First-principles data

According to HSE06, an O vacancy (charge +1; the missing O was bonded to 2 In, 1 Ga and 1 Zn; nearest metals Zn at 2.2 Å, In at 2.2 Å, In at 2.4 Å, Ga at 2.8 Å and Zn at 3.2 Å) in non-crystalline InGaZnO4 (remark: not checked against measurements; a learned potential made the glass; it may ionize in a larger cell) has an energy relative to the average of the two neighboring charge states (positive if this form is never stable) of 1.22 eV.
At the ωB97M-V//ωB97X-D3(BJ) level, gaseous TaClBr2 (name: dibromochlorotantalum) (remark: the singlet is spin-contaminated, so the true gap may differ much; a ground state's spin is unsure) shows an electronic energy difference (singlet minus triplet) of -0.02 eV.
According to r2SCAN-D4/SMD//B3LYP-D4 with no outer waters and a literature proton hydration energy, H⁺ release from aqueous [VO2(H3PO4)(H2O)3]⁺ to form dissolved [VO2(H2PO4)(H2O)3] (ligand, in any protonation state: phosphate) (remark: the same calculation in ωB97M-V/SMD missed its lab check; the method's mean absolute error on like measurements is 4.0 log units) has a −log Ka at 25 °C of -4.7.
At the optB88-vdW//rev-vdW-DF2 level, the bond scission of adsorbed CH3CH2CH that gives CH3CH2C* and H* on cobalt (0001) (remark: not checked against measurements) shows a ΔE of reaction with adsorbates at infinite separation of -0.58 eV.
At the rev-vdW-DF2//r2SCAN+rVV10 level, the reaction [C5H5N]* + Mo(CO)6 → [C5H5N]Mo(CO)5* + CO at a full inhibitor layer of pyridine (bound by pyridine → pyridine*; 0.9 per nm²) on amorphous Al2O3 with 7.2 OH per nm² (1.11 nm² cell) (remark: not checked against measurements; from a constrained structure, not a true saddle; one patch of a glass that a learned potential made; the slab has a lower form) shows a ΔETS (vs. separated reactants) of 1.58 eV and an Ea from the adsorbed state of 2.28 eV.
According to PBEsol on rescaled r2SCAN geometries, a free-standing 1.91 nm thick (110) film of IrAl (Pm-3m) (9 atomic layers) (remark: not checked against measurements) has an energy per atom relative to the bulk crystal at 0 K of 0.177 eV atom⁻¹ and an excess energy normalized by the nominal surface area at 0 K of 2.02 J/m2.
At the HISS level, an O vacancy decorated with NH near the interface of amorphous SiO2 on amorphous InGaZnO4 (d_int = 1.3 Å (in a-InGaZnO4, from interface #1)) (remark: one site in one model; a metastable level in HSE06; the passivant doesn't stay bonded at the defect; includes a wider rearrangement of the stack; the same calculation in HSE06 missed its lab check) shows a thermodynamic transition level ε(+3/+2) relative to the valence band maximum of amorphous InGaZnO4 of 1.70 eV and a thermodynamic transition level ε(+2/+1) relative to the valence band maximum of amorphous InGaZnO4 of 1.70 eV.
At the harmonic transition-state theory on optB88-vdW//rev-vdW-DF2 level, scission of surface-bound CH3C(CH2)(CH3)N into surface-bound CH3C(CH3)N and CH2 on Mo(110) (remark: the same calculation in rev-vdW-DF2 missed its lab check on barriers) shows a 200 °C forward rate constant, log10(k/s⁻¹) of 8.0, a 300 °C forward rate constant, log10(k/s⁻¹) of 9.0, a 400 °C forward rate constant, log10(k/s⁻¹) of 9.7 and a common logarithm of the rate constant of the back reaction in s⁻¹ per site, at 300 °C and unit coverages of 4.8.
According to RPBE//rev-vdW-DF2, the bond scission of adsorbed SiF2(CH3)2 that gives SiF(CH3)2* and F* on ruthenium (0001) (remark: not checked against measurements) has a ΔE of reaction with adsorbates at infinite separation of 0.85 eV.
According to HSE06 + Boltzmann transport with a constant mean free path, cubic Pt7Cu (Fm-3m, cubic) (r2SCAN-optimized geometry) (remark: not checked against measurements) has an orbital MR (B ⊥ I, Bλ = 100 T nm, three-axis average) of 4.3 %, an orbital MR (B ⊥ I, Bλ = 1000 T nm, three-axis average) of 68 %, a longitudinal orbital magnetoresistance Δρ/ρ at Bℓ = 100 T nm, averaged over three axes of 2.9 % and a longitudinal orbital magnetoresistance Δρ/ρ at Bℓ = 1000 T nm, averaged over three axes of 43 %.
According to HSE06 ΔSCF on r2SCAN geometries, the V_O-P_Si associate in quartz (silicon(IV) oxide) (P3221, trigonal) (charge -1, atom: P with 2 O at 1.67 to 1.68 Å and 1 Si at 2.33 Å, part of the defect) (remark: such values missed their lab check, which had only other elements) has a P 2p XPS chemical shift vs. P on the Si site (q = +1) of -6.58 eV.
According to HSE06, the Ca_i defect in diamond cubic elemental silicon (most stable geometry for each charge state) has a ΔE_form at ε_vol = -1.5% (hydrostatic), q = +2, EF at VBM of 224 meV, a ΔE_form at ε_vol = +1.5% (hydrostatic), q = +2, EF at VBM of -216 meV, an E_f(ε) − E_f(0) for charge state q = +2 with EF at the VBM, biaxial strain ε = -2% in the (001) plane, most favorable orientation of 573 meV, an E_f(ε) − E_f(0) for charge state q = +2 with EF at the VBM, biaxial strain ε = +2% in the (001) plane, most favorable orientation of -19 meV, a strain-induced shift in formation energy for the lowest-energy defect orientation, uniaxial stress along [110], -1% strain, q = +2, EF = E_VBM of 234 meV and a strain-induced shift in formation energy for the lowest-energy defect orientation, uniaxial stress along [110], +1% strain, q = +2, EF = E_VBM of -7 meV.
According to TASK on r2SCAN geometries, the deformation-type intrinsic stacking fault (I2) on (0001) in hexagonal zinc monoxide (P63mc, hexagonal) (in-plane biaxial strain of −2% (negative = compressive), periodic array with 48 Å spacing) (remark: not checked against measurements) has a calculated bandgap narrowing of 0.041 eV, a valence band maximum relative to that of the perfect crystal of 0.019 eV and a conduction band offset relative to the perfect crystal (positive upward) of -0.022 eV.
At the rev-vdW-DF2 level, CHC(O)CHC(C)O adsorbed on Rh(211) shows a net adsorbate charge (Bader partitioning of the electron density) of -1.11 e, an adsorption-induced work function shift Δφ for a surface area of 1.07 nm² per adsorbate of -0.01 eV and an upper end of the adsorbate's harmonic vibrational spectrum of 3019 cm-1.
According to r2SCAN, an O atom (of a hydroxyl; neighbours Ga at 1.86 Å (which has 4 O), In at 2.19 Å (6 O); H at 0.992 Å; 0.99 Å from the defect) at an O vacancy holding two H (charge +2; as one H on metal and a hydroxyl; the missing O was bonded to 1 In and 2 Ga; nearest metals Ga at 1.7 Å, Ga at 2.2 Å, In at 2.4 Å, In at 3.2 Å and Ga at 3.4 Å) in amorphous In-Ga oxide (In:Ga = 3:1) (remark: such values missed their lab check; a learned potential made the glass; includes a lasting rearrangement of the glass; the sign means little, as η is near 1) has a ¹⁷O QCC (C_Q) of 5.32 MHz and an EFG asymmetry parameter η of 0.80.
According to r2SCAN+SOC, orthorhombic Y2Ru3Ge5 (Ibam, orthorhombic) (r²SCAN geometry, c < a < b setting) has an areal ballistic conductance for transport normal to the (001) plane of 0.111 ×10¹⁵ S/m², an areal ballistic conductance for transport normal to the (100) plane of 0.0751 ×10¹⁵ S/m², an areal ballistic conductance for transport normal to the (010) plane of 0.0457 ×10¹⁵ S/m², an areal ballistic conductance for transport normal to the (110) plane of 0.0677 ×10¹⁵ S/m², an areal ballistic conductance for transport normal to the (101) plane of 0.107 ×10¹⁵ S/m² and an areal ballistic conductance for transport normal to the (011) plane of 0.103 ×10¹⁵ S/m².